DFT (PBEsol) gives the point defect V_K^× (site 2 of 2) in K2YScTe4 [P2/m] (32-atom cell, μi = μi(pure element)) (remark: doubtful) a formation energy E_f of 2.32 eV. DFT-LDA gives a neutral Ag-on-Al antisite (site 1 of 3) in AgCu4Al3 [Pmma] (32-atom cell, from the pure elements) (remark: doubtful: it includes the strain energy of another functional's geometry) a formation energy E_f of 0.50 eV. r2SCAN meta-GGA gives the point defect V_Pd^× (10-fold site) in ScPd7As2 [I4/mmm] (30-atom cell, μi = μi(pure element)) a formation energy E_f of 0.71 eV. r2SCAN meta-GGA predicts that the point defect V_Ba^× in BaPd3Ga2 [P6/mmm] (36-atom cell, μi = μi(pure element)) has a formation energy E_f of 2.14 eV. PET-OMAD-S (machine-learned potential) gives the point defect V_Rh^× (5-fold site) in Rh5Ge7 [I4mm] (germanium-rich, 36 atoms/cell) a formation energy E_f of 1.39 eV. r2SCAN meta-GGA gives a neutral Al-on-Ge antisite in Pd7AlGe2 [I4/mmm] (30-atom cell, from the pure elements) a formation energy E_f of -0.63 eV. DFT (PBEsol) gives the point defect V_Cl^× in Ba2NiTe4O10Cl2 [P-1] (38-atom cell, μi = μi(pure element)) a formation energy E_f of 2.49 eV. SevenNet-l3i5 (machine-learned potential) gives a neutral Si vacancy (next to 6 Ir and 3 Ti) in TiIrSi [P31m] (27-atom cell, from the pure elements) a formation energy E_f of 1.77 eV. vdW-DF2 predicts that the point defect Mn_Cr^× (next to 4 Cr and 4 Mn) in TiCr2Mn [F-43m] (32-atom cell, μi = μi(pure element)) (remark: doubtful: it includes the strain energy of another functional's geometry) has a formation energy E_f of -0.16 eV. DFT (PBEsol) predicts that the point defect P_Mn^× in SrMnP [P4/nmm] (24-atom cell, μi = μi(pure element)) (remark: doubtful) has a formation energy E_f of 2.07 eV. r²SCAN+SOC gives the point defect P_N^× (site 1 of 2) in Ga7N2P2As3 [P1] (28-atom cell, μi = μi(pure element)) (remark: doubtful: it includes the strain energy of another functional's geometry) a formation energy E_f of -0.79 eV. r2SCAN meta-GGA predicts that the point defect Te_i^× in Sn2BiSb3Te8 [Cm] (42-atom cell, μi = μi(pure element)) (remark: doubtful: it includes the strain energy of another functional's geometry) has a formation energy E_f of 1.59 eV. HSE06 hybrid DFT gives the point defect Fr_i^× in FrNiBr3 [P6_3/mmc] (30-atom cell, μi = μi(pure element)) (remark: doubtful: it includes the strain energy of another functional's geometry) a formation energy E_f of 1.35 eV. r2SCAN meta-GGA gives a neutral Zn vacancy in Ca2RhZn3 [R-3m] (24-atom cell, from the pure elements) a formation energy E_f of 1.29 eV. r²SCAN+rVV10 predicts that the point defect Pt_Zn^× in Fe2Pt9Zn [P4/mmm] (48-atom cell, μi = μi(pure element)) (remark: doubtful: it includes the strain energy of another functional's geometry) has a formation energy E_f of 1.56 eV. optB88-vdW gives the point defect V_Ti^× (14-fold site) in ScTi4Rh5 [P4/mmm] (40-atom cell, μi = μi(pure element)) (remark: doubtful: it includes the strain energy of another functional's geometry) a formation energy E_f of 1.50 eV. r2SCAN meta-GGA predicts that the point defect V_Si^× (next to 3 Ni and 6 Ta) in TaNiSi [P-62m] (27-atom cell, μi = μi(pure element)) has a formation energy E_f of 2.95 eV. GAM predicts that the point defect Ti_Nb^× in TiNbZn4 [F-43m] (24-atom cell, μi = μi(pure element)) (remark: doubtful: it includes the strain energy of another functional's geometry) has a formation energy E_f of -0.11 eV. DFT (PBEsol) gives the point defect V_Al^× (site 2 of 5) in Ru2Co2PtAl5 [P4mm] (40-atom cell, μi = μi(pure element)) a formation energy E_f of 4.03 eV. optPBE-vdW predicts that a neutral Pd vacancy (site 4 of 4) in MgPd9Cu2 [P4/mmm] (48-atom cell, from the pure elements) (remark: doubtful: it includes the strain energy of another functional's geometry) has a formation energy E_f of 1.04 eV. optB88-vdW predicts that a neutral Hf interstitial in Hf3C2Sb [P63/mmc] (36-atom cell, from the pure elements) (remark: doubtful: it includes the strain energy of another functional's geometry) has a formation energy E_f of 5.40 eV. MS-B86bl gives the point defect V_Sn^× in SnZnGe2O6 [R3] (40-atom cell, μi = μi(pure element)) (remark: doubtful: it includes the strain energy of another functional's geometry) a formation energy E_f of -3.11 eV. HSE06 hybrid DFT predicts that the point defect Ru_Ir^× in RuIr3O8 [R-3] (24-atom cell, μi = μi(pure element)) (remark: doubtful: it includes the strain energy of another functional's geometry) has a formation energy E_f of -0.71 eV. HSE06 hybrid DFT gives a neutral Al-on-Mo antisite in W3Mo3Al2 [R32] (32-atom cell, from the pure elements) (remark: doubtful: it includes the strain energy of another functional's geometry) a formation energy E_f of 1.10 eV. HSE06 hybrid DFT gives the point defect Ga_Al^× (next to 3 N and 1 P) in Ga5Al3N4P4 [R3m] (48-atom cell, μi = μi(pure element)) (remark: doubtful: it includes the strain energy of another functional's geometry) a formation energy E_f of 1.11 eV. DFT (PBEsol) gives the point defect Ag_Pd^× (site 2 of 4) in Pd9AgZn2 [P4/mmm] (48-atom cell, μi = μi(pure element)) a formation energy E_f of 0.24 eV. PET-OMat-S+D3(BJ) (machine-learned potential) predicts that the point defect V_Hf^× (next to 3 Se and 3 Te) in a sheet of HfSeTe (27-atom cell, μi = μi(pure element)) has a formation energy E_f of 4.80 eV. DFT (PBEsol) gives the point defect V_Al^× (4-fold site) in Y2Pt4Al3Ge [P-4m2] (30-atom cell, μi = μi(pure element)) a formation energy E_f of 2.02 eV. r2SCAN meta-GGA predicts that the point defect Nb_Zr^× in Zr2Nb2C3 [R-3m] (28-atom cell, μi = μi(pure element)) has a formation energy E_f of 0.35 eV. N12 predicts that the point defect V_In^× (next to 2 As and 2 Sb) in In2B2As3Sb [Cm] (48-atom cell, μi = μi(pure element)) (remark: doubtful: it includes the strain energy of another functional's geometry) has a formation energy E_f of -0.62 eV. r2SCAN meta-GGA gives the point defect V_Ge^× in Sc2GeSe [R-3m] (28-atom cell, μi = μi(pure element)) a formation energy E_f of 2.19 eV. DFT-LDA gives a neutral Ca interstitial in SrCa3Au4 [P4/mmm] (32-atom cell, from the pure elements) (remark: doubtful: it includes the strain energy of another functional's geometry) a formation energy E_f of 1.37 eV.